## Pt in Fm-3m
LDA results
average DOS within approximately ±0.4 eV of the Fermi level: 1.480 states/eV per atom

## AcZnPO in P4/nmm
SevenNet-l3i5 (machine-learned potential) results
enthalpy of formation: -1.9 eV per atom